When Cr on Ga's site in wurtzite GaN (P63mc) (charge 0, spin 3/2, about C1 symmetry, nucleus: Ga with 4 N at 1.94 to 1.96 Å, 3.21 Å from the atom with the most spin) is calculated with PBEsol on HSE06 geometries (remark: the isotropic part lacks core polarization), the ⁶⁹Ga isotropic hyperfine coupling is 26.1 MHz and the ⁶⁹Ga anisotropic hyperfine parameter b (A∥ = a + 2b) is 1.01 MHz.
When a Cl atom (bonded to Si; one of 2 alike) of intact adsorbed SiCl2 on pristine RuAl(110) (coverage = 1.00/nm2) is calculated with r2SCAN ΔSCF on r2SCAN+rVV10 geometries (remark: not checked against measurements; at best metastable, as a reacted form is lower), the Cl 2p3/2 XPS chemical shift referenced to Cl bonded to Si in the free SiCl2 molecule after addition of the adsorbate-free surface's work function is -2.96 eV, the Cl 2p3/2 BE shift, initial-state part (adsorbate-free surface WF added, reference: Cl bonded to Si in gas-phase SiCl2) is -0.52 eV and the final-state term of ΔBE(Cl 2p3/2) vs. Cl bonded to Si in gas-phase SiCl2, after adding the work function Φ of the adsorbate-free surface is -2.44 eV.
We ran B2GP-PLYP-D3(BJ)//ωB97X-D3(BJ) on dissociative electron ionisation of an isolated HfOCl2 molecule into HfCl2⁺, atomic oxygen and 2 outgoing electrons (remark: not checked against measurements) and found that its thermochemical threshold E_th(0 K) is 14.82 eV.
When 5-atom Ti cluster on a free-standing MoS2 monolayer with 1/16 of the top-layer S atoms removed (most stable structure located, not reacted with the substrate) is calculated with GGA-PBEsol (remark: the same calculation in r2SCAN+rVV10 missed its lab check; each separated part has a vacancy of its own; rests on an intact structure that is metastable against reacting with the surface; the flat form isn't level), the binding energy per atom relative to isolated adatoms (positive = bound) is -1.13 eV, the dissociation energy for loss of one atom as an isolated adatom is -1.16 eV and the fragmentation energy, N → 3 + 2 atoms, both fragments adsorbed is 0.41 eV.
When the reaction Si2* → 2 Si* on Si-terminated C54-TiSi2(111) is calculated with r2SCAN+rVV10//rev-vdW-DF2 (remark: not checked against measurements; the surface itself rearranges), the ΔE of reaction with adsorbates at infinite separation is 0.38 eV.
We ran PBE0-D3(BJ)/SMD//B3LYP-D4 on Si–N bond rupture upon HF attack on the silicon nitride model compound Si(NHSiH3)(OH)2-NHSiH3 in aqueous media (3 additional explicit water molecules, 1 M etchant, associative mechanism) (remark: this method missed its lab check; the change with temperature is unreliable; another path, with a much lower barrier, may be taken instead; ωB97M-V's Si-N barriers are far below those from measured etch rates) and found that its common logarithm of the transition-state theory (TST) rate per bond per second in 1 molar etchant at 80 °C is 3.1.
When tricarbonyl(trimethylenemethane)ruthenium adsorbed on a full inhibitor layer of bis(dimethylamino)dimethylsilane (bound by SiMe2(NMe2)2 + H* → SiC4H12N* + C2H7N; 2.0 per nm²), less one molecule per cell, on β-Si3N4(0001) surface with OH and NH densities of 6.0 and 6.0 nm⁻², respectively (1.50 nm² supercell) is calculated with transition-state theory on ωB97M-V//r2SCAN+rVV10 (remark: not checked against measurements; the slab has a lower form; with estimated vibrations), the Arrhenius parameter E_a of molecular desorption at 250 °C is 0.66 eV, the log10(k_des/s⁻¹) for molecular desorption at 150 °C is 9.7, the log10(k_des/s⁻¹) for molecular desorption at 250 °C is 11.2 and the log10(k_des/s⁻¹) for molecular desorption at 350 °C is 12.2.
We ran LC-ωPBE on a Si dangling bond back-bonded to three N atoms near the interface of Si3N4 on the polar faces of Al0.25Ga0.75N (5.1 Å into the amorphous Si3N4 from interface 2, the N face, (000-1), of Al0.25Ga0.75N against Si3N4, total charge 0, reaction: Si• + H2 → Si-H + H) (remark: one path at one site in one model; not checked against measurements) and found that its ΔE_IS vs. DB⁰ + H2(g) is 0.41 eV, its transition-state energy, E_TS, with the bare neutral dangling bond and H2 in the gas phase as the energy zero is 0.85 eV, its formation energy of the final state from the neutral dangling bond and gas-phase H2 is 0.61 eV and its ΔE(∞), reactants and products each at infinite separation is 0.42 eV.
We ran HSE06-D3//r2SCAN+rVV10 on NH3 adsorbed on hydroxylated wurtzite ZnO(10-10), with 3.0 terminal OH, 3.0 bridging OH and 3.0 H2O per nm² (coverage 0.75 per nm², intact) (remark: not checked against measurements) and found that its adsorption energy, negative when adsorption is favourable is -0.56 eV.
We ran r2SCAN+rVV10 on one K atom on substrate-free monolayer 1H-MoS2 with a Mo-centred vacancy complex that includes all six S neighbours, three from each face (remark: this method missed its lab check; the empty opening is metastable) and found that its depth of the deepest binding site below the free-atom energy (positive if bound) is 3.56 eV, its energy at the top of the pass-through barrier, relative to the atom far from the sheet is -1.94 eV, its lowest-energy-site energy with respect to bulk potassium is -2.64 eV, its energy change on moving one K atom from the bulk to the transition state for crossing the sheet is -1.02 eV, its ΔE at the most stable site, relative to an adatom on the defect-free sheet is -1.62 eV and its saddle-point energy for permeation through the sheet, relative to an adatom on the pristine sheet is 0.00 eV.
We ran r2SCAN + Boltzmann transport with a constant mean free path on intermetallic Lu5Ni2In4 (Pbam) (r2SCAN-relaxed structure, c < a < b) (remark: not checked against measurements) and found that its Δρ_⊥/ρ_0 (orbital, averaged over three axes, Bλ = 100 T·nm) is 3.0 %, its Δρ_⊥/ρ_0 (orbital, averaged over three axes, Bλ = 1000 T·nm) is 58 %, its orbital Δρ/ρ (B ∥ I, three-axis average, Bℓ = 100 T nm) is 1.2 % and its orbital Δρ/ρ (B ∥ I, three-axis average, Bℓ = 1000 T nm) is 16 %.
We ran transition-state theory on rev-vdW-DF2//r2SCAN+rVV10 on 1,3-diisopropylimidazol-2-ylidene adsorbed on bare W(110) slab (surface cell area 1.13 nm², p = 10 Pa) (remark: this method missed its lab check on desorption) and found that its log10 of the equilibrium fractional coverage by the intact molecule at 250 °C, ignoring reactions is 0.0.
We ran RPBE//r2SCAN+rVV10 on the etch step (*O)3SiCl + HCl(g) → (*O)2SiCl2 + *OH (HCl breaking the Si-O back bond) on OH-terminated amorphous SiO2 (4.1 OH nm⁻²) (surface Si with pre-reaction bonds to O of 1.61, 1.62 and 1.64 Å and to Cl of 2.04 Å, of which the 1.64 Å one breaks, lateral cell area 1.45 nm²) (remark: r2SCAN+rVV10 missed its lab check on barriers; one patch of a glass that a learned potential made; one site of one small amorphous model; the reference surface relaxed to a lower form; the surface is metastable, as it has a lower form) and found that its activation barrier relative to the adsorbed reactants is 1.41 eV, its ΔE‡ measured from the separated reactants is 1.30 eV and its E_a (reverse) is 1.90 eV.
We ran r2SCAN+rVV10 on t-Hf0.5Zr0.5O2 (space group P42/nmc) with 6.25% Al on cation sites, 1.56% compensating V_O and 3.12% uncompensated V_O, each per O site (zero pressure, one Hf15Zr15Al2O61 SQS) and found that its effective coordination number of Al is 4.0, its mean Al bond length is 1.822 Å, its effective coordination number of Hf is 6.4, its mean Hf bond length is 2.125 Å, its effective coordination number of Zr is 6.2 and its mean Zr bond length is 2.150 Å.
We ran harmonic transition-state theory on RPBE//rev-vdW-DF2 on the reaction Ti(NH2)CpCl* → Ti(NH2)(Cp)* + Cl* on N/Ti-terminated TiN(100) and found that its log10 k_f(200 °C) in s⁻¹ is 5.5, its log10 k_f(300 °C) in s⁻¹ is 6.9, its log10 k_f(400 °C) in s⁻¹ is 7.8 and its log10 of the reverse rate constant in s⁻¹ at 300 °C, per site at unit coverages is 10.6.
We ran binary-encounter-Bethe (BEB) theory on Hartree-Fock orbitals with an ωB97M-V threshold on gaseous As(SiMe3)Cl2 (name: dichloro(trimethylsilyl)arsine) (remark: not checked against measurements) and found that its total electron ionization cross section at 70 eV is 21.5 Å², its total electron ionization cross section at 100 eV is 20.5 Å², its total electron ionization cross section at 200 eV is 15.8 Å², its total electron ionization cross section at 500 eV is 8.99 Å² and its total electron ionization cross section at 1000 eV is 5.38 Å².
We ran ωB97M-V//ωB97X-D3(BJ) on dissociative ionization of gaseous BCl2(NH2) into BCl(NH2) + Cl⁺ + 2 e⁻ by electron impact (remark: not checked against measurements) and found that its thermochemical threshold E_th(0 K) is 18.25 eV.
When the aqueous cleavage of the Si-Si bond of Si(SiH3)(OH)2-SiH3 (a cluster model of silicon) by HF2⁻ with NH4⁺ (3 further explicit waters, etchant at 1 mol/L, its parts already together, associative path) is calculated with ωB97M-V/SMD//B3LYP-D4 (remark: this method missed its lab check), the gas-phase electronic term ΔE‡_gas of the Gibbs energy of activation at 25 °C is 32.1 kJ mol⁻¹, the implicit solvation term in ΔG‡ (25 °C) is -32.2 kJ mol⁻¹, the ΔZPE‡ at 25 °C is 3.2 kJ mol⁻¹, the ΔH_therm contribution to ΔG‡(25 °C) is 0.3 kJ mol⁻¹ and the contribution of the entropy of activation to ΔG‡ at 25 °C (−TΔS‡) is 50.5 kJ mol⁻¹.
We ran ωB97X-D3(BJ) on gaseous MoO2(NH2)2⁻ (doublet, anion of: diamidodioxomolybdenum) and found that its net Hirshfeld charge on the Mo atom is 0.67 e, its Hirshfeld charge on each O atom is -0.53 e, its Hirshfeld fragment charge of each amide (NH2) ligand is -0.31 e, its Hirshfeld spin density on Mo is 0.81, its Hirshfeld spin population per O atom is 0.04 and its spin population per NH2 ligand (Hirshfeld) is 0.06.
When Ru(acac)2(CO)2 adsorbed on Ru(0001) precovered with 3.8 NH per nm² (1.59 nm² cell, acac: acetylacetonate) is calculated with r2SCAN+rVV10//rev-vdW-DF2 (remark: the same calculation in rev-vdW-DF2 missed its lab check on clean surfaces), the surface binding energy of the adsorbate, E_b (negative if bound) is -2.91 eV and the coverage-induced change in adsorption energy from the clean surface (positive if weaker) is 0.79 eV.
When interstitial H near the interface of Al2O3 on Al0.25Ga0.75N(0001) (1.2 Å into the amorphous Al2O3 from interface 1, the Ga face, (0001), of Al0.25Ga0.75N against Al2O3, bonded to 1 O at charge +1, bonded to 1 Al at charge -1) is calculated with HSE06 hybrid DFT (remark: one site in one model; the H stays a proton, with its electrons on the stack's own atoms; its depth differs with its charge; this method missed its lab check), the Hubbard U of the defect level, U_eff, with q = 0 as the middle charge state is -1.04 eV.
When the aqueous cleavage of the Si-O bond of Si(OSi(OH)3)(OH)2-OSi(OH)3 (a cluster model of SiO2) by H3PO4 (3 additional explicit water molecules, 1 M etchant, associative mechanism) is calculated with ωB97M-V/C-PCM//B3LYP-D4 (remark: this method missed its lab check), the complexation free energy at 25 °C (reactant complex minus separated reactants) is 15.9 kJ mol⁻¹, the free energy of the Si–O bond-forming transition state TS1 relative to the isolated reactants at 25 °C is 69.2 kJ mol⁻¹, the Gibbs energy of the addition intermediate at 25 °C measured from the isolated reactants is 60.3 kJ mol⁻¹, the ΔG‡ of the second TS (Si–O scission with H transfer, 25 °C) measured from the separated reactants is 63.7 kJ mol⁻¹ and the Gibbs free energy change from the separated reactants to the product complex at 25 °C is 16.3 kJ mol⁻¹.
When an isolated system of one neutral aluminum atom and one neutral arsenic atom (lowest-energy state found, with respect to the isolated atoms) is calculated with scalar-relativistic LDA (remark: not checked against measurements), the two-body interaction energy at 0.5 Å separation is 856.0 eV, the two-body interaction energy at 0.6 Å separation is 495.0 eV, the two-body interaction energy at 0.7 Å separation is 284.4 eV, the two-body interaction energy at 0.8 Å separation is 167.9 eV, the two-body interaction energy at 0.9 Å separation is 103.6 eV and the two-body interaction energy at 1 Å separation is 66.45 eV.
We ran r2SCAN+rVV10 on rescaled rev-vdW-DF2 geometries on inward migration of atomic hydrogen at the (100) surface of rhodium (1.7 H atoms/nm², from the lowest-energy site within 2.15 Å below the surface to the lowest-energy site at a depth of 2.15–4.3 Å) and found that its overall classical barrier height (ZPE excluded) is 0.38 eV.
We ran r2SCAN+rVV10 on the band of the antisymmetric deformation of SnH3 bonded to Ge (2 modes per cell) at the reacting site after the step SnH4(g) → SnH3* + H* (at the two atoms of one dimer (bare Ge and bare Ge)) on Si (001) (2×1 phase, H-capped elsewhere) (cell area 2.4 nm²) (remark: the product may have lower forms) and found that its intensity-weighted band center in the harmonic approximation is 716 1/cm and its harmonic wavenumber with deuterium substituted for hydrogen is 508 1/cm.
When an O vacancy near the SiO2/Si0.5Ge0.5(001) interface, Si0.5Ge0.5 coherently strained to Si (at a depth of 4.5 Å in amorphous SiO2 from interface 2, 2-fold coordinated by Si) is calculated with TASK (remark: one site in one model; not converged with the cell's size; the same calculation in HSE06 missed its lab check), the Hubbard U of the defect level, U_eff, with q = +1 as the middle charge state is -2.17 eV.
When vacancy-compensated La-doped Pca2₁ ZrO2, La on 6.25% of cation sites and vacancies on 1.56% of O sites ((001) film, in-plane biaxial strain +1%, a single quasi-random Zr30La2O63 configuration) is calculated with GGA-PBEsol (remark: not checked against measurements), the a-axis lattice parameter is 5.337 Å, the cell parameter b is 5.127 Å and the c-axis lattice constant is 5.084 Å.
When the second transition state in the aqueous cleavage of the Si-H bond of Si-H at a corner of a ten-atom cage cut from silicon and capped with H, as on a (111) face (a cluster model of silicon) by OH⁻ (3 further explicit waters, etchant at 1 mol/L, associative path; at this point: Si-H breaks and 2 H transfers) is calculated with B3LYP-D4/C-PCM, the r(Si–H_leaving) is 2.046 Å and the magnitude of the imaginary wavenumber is 1261 1/cm.
We ran r2SCAN meta-GGA on an O atom (bonded to 2 In and 1 Zn; to 2 In, 1 Ga and 1 Zn without the defect; 1.92 Å from the defect) at interstitial H (charge +1; as a hydroxyl; nearest metals Ga at 2.3 Å, Zn at 2.4 Å, Zn at 2.6 Å, In at 2.8 Å and In at 2.8 Å) in amorphous InGaZnO4 (remark: such values missed their lab check; a learned potential made the glass; includes a lasting rearrangement of the glass) and found that its ¹⁷O C_Q is 5.07 MHz and its quadrupole asymmetry parameter η is 0.41.
We ran harmonic transition-state theory on r2SCAN+rVV10//rev-vdW-DF2 on the reaction Ta(CH3O)2* + H* → Ta(CH3O)* + CH3OH* on Al-terminated Al3Ta(110) (remark: the same calculation in rev-vdW-DF2 missed its lab check on barriers; the saddle is only one stage's, and another may be higher; DFT didn't follow the whole path) and found that its log10 k_fwd (s⁻¹ per site, unit coverages) at 200 °C is -4.5, its log10 k_fwd (s⁻¹ per site, unit coverages) at 300 °C is -1.3, its log10 k_fwd (s⁻¹ per site, unit coverages) at 400 °C is 1.0 and its log10 of the reverse rate constant in s⁻¹ at 300 °C, per site at unit coverages is 8.1.
We ran B2GP-PLYP-D3(BJ)//ωB97X-D3(BJ) on the gas-phase dissociative electron attachment e⁻ + V(CF3)Cl3 → VCl3 + CF3⁻ (remark: not checked against measurements) and found that its thermochemical threshold E_th(0 K) is 0.10 eV.
We ran GGA-PBEsol on diffusion of the Ti_Ga-V_Ga complex in gallium phosphide (GaP) (path: the lowest for long-range travel, charge -2) (remark: not checked against measurements) and found that its E_m is 1.71 eV, its migration volume ΔV_m = ∂E_m/∂P is 1.4 Å^3, its biaxial strain sensitivity of the activation energy for migration, (001) plane, tension positive, signed minimum over orientations is -48 meV/%, its highest slope of migration energy vs. tensile biaxial strain in the (001) plane among hop orientations is 34 meV/%, its lower limit over orientations of the slope of hopping barrier versus tensile strain, uniaxial loading along [110] is -38 meV/% and its largest (most positive) strain coefficient of the migration energy among orientations, under uniaxial tension along [110] is 35 meV/%.